Computed values

Q: What does DFT (r2SCAN) give for monoclinic VMo2S4 (C2/m, #12) ([001] axis strained uniaxially by +1.2%)?
A: The mean density of states in a window of roughly ±0.2 eV centred on EF is 0.327 states/eV per atom, the spin polarization ratio near the Fermi energy is 28.94 % and the max. atomic spin moment ms is 1.928 Bohr magnetons.